Simulation summary

[DFT (r2SCAN)] amorphous InGaZnO4 of low density (5.24 g/cm³), O atom (bonded to 2 In and 1 Ga; 3.35 Å from the defect) at an O vacancy (charge 0; the missing O was bonded to 1 In, 1 Ga and 1 Zn; nearest metals Ga at 1.5 Å, Zn at 1.7 Å, In at 2.3 Å, Zn at 3.0 Å and Zn at 3.2 Å) (remark: not checked against measurements; a learned potential made the glass; the structure isn't a minimum in HSE06; with the core hole its sign may differ): initial-state O 1s core-level shift (CLS) from the mean O binding energy in the defect-free film = 0.59 eV, initial-state O 1s core-level shift (CLS) from the same atom's binding energy in the pristine structure = -0.08 eV
[DFT (r2SCAN)] amorphous mixed oxide of indium, gallium and zinc in the atomic proportions 3:1:2, O atom (bonded to 1 In, 1 Ga and 1 Zn; 2.93 Å from the defect) at an O vacancy holding one H (charge -1; as H on metal; the missing O was bonded to 3 In; nearest metals In at 1.5 Å, In at 2.2 Å, Ga at 2.5 Å, In at 2.7 Å and In at 3.5 Å) (remark: not checked against measurements; a learned potential made the glass; it may ionize in a larger cell; metals trap two of the electrons, and in HSE06 such forms are almost never as stable as charge +1; includes a lasting rearrangement of the glass; without the cell's charged background, about 0.2 eV higher per unit of positive charge; with the core hole its sign may differ): initial-state O 1s core-level shift (CLS) from the mean O binding energy in the defect-free film = -0.14 eV, initial-state O 1s core-level shift (CLS) from the same atom's binding energy in the pristine structure = 0.20 eV
[DFT (r2SCAN)] non-crystalline In-Zn oxide of metal composition In:Zn = 1:1, O atom (bonded to 2 In and 2 Zn; 3.70 Å from the defect) at an O vacancy (charge 0; the missing O was bonded to 3 In; nearest metals In at 1.8 Å, In at 1.9 Å, In at 2.7 Å, Zn at 3.0 Å and Zn at 3.3 Å) (remark: not checked against measurements; a learned potential made the glass; with the core hole its sign may differ): initial-state O 1s core-level shift (CLS) from the mean O binding energy in the defect-free film = 0.22 eV, initial-state O 1s core-level shift (CLS) from the same atom's binding energy in the pristine structure = -0.08 eV
[DFT (r2SCAN)] amorphous In-Ga-Zn oxide (In:Ga:Zn = 1:3:2), O atom (neighbours Ga at 1.84 Å (which has 4 O), In at 2.03 Å (5 O), Zn at 2.13 Å (5 O); 2.58 Å from the defect) at interstitial H (charge -1; as H on metal; nearest metals Zn at 1.7 Å, In at 1.8 Å, Ga at 2.8 Å, In at 3.2 Å and Zn at 3.2 Å) (remark: not checked against measurements; a learned potential made the glass; the structure isn't a minimum in HSE06; usually not the lowest form at this charge; without the cell's charged background, about 0.2 eV higher per unit of positive charge; with the core hole its sign may differ): initial-state O 1s core-level shift (CLS) from the mean O binding energy in the defect-free film = -0.23 eV, initial-state O 1s core-level shift (CLS) from the same atom's binding energy in the pristine structure = -0.49 eV
[DFT (r2SCAN)] amorphous In-Ga-Zn oxide (In:Ga:Zn = 1:1:2), O atom (bonded to 1 In, 1 Ga and 2 Zn; 3.52 Å from the defect) at an O vacancy (charge 0; the missing O was bonded to 2 In and 2 Zn; nearest metals Zn at 1.7 Å, In at 1.7 Å, In at 2.3 Å, Zn at 3.0 Å and Ga at 3.5 Å) (remark: not checked against measurements; a learned potential made the glass; the structure isn't a minimum in HSE06; with the core hole its sign may differ): initial-state O 1s core-level shift (CLS) from the mean O binding energy in the defect-free film = 0.20 eV, initial-state O 1s core-level shift (CLS) from the same atom's binding energy in the pristine structure = -0.02 eV
[DFT (r2SCAN)] non-crystalline In-Ga oxide of metal composition In:Ga = 3:1, O atom (bonded to 3 In and 1 Ga; 3.90 Å from the defect) at interstitial H (charge -1; as H on metal; nearest metals Ga at 1.5 Å, Ga at 3.0 Å, In at 3.0 Å, Ga at 3.1 Å and Ga at 3.2 Å) (remark: not checked against measurements; a learned potential made the glass; usually not the lowest form at this charge; without the cell's charged background, about 0.2 eV higher per unit of positive charge; with the core hole its sign may differ): initial-state O 1s core-level shift (CLS) from the mean O binding energy in the defect-free film = 0.62 eV, initial-state O 1s core-level shift (CLS) from the same atom's binding energy in the pristine structure = -0.11 eV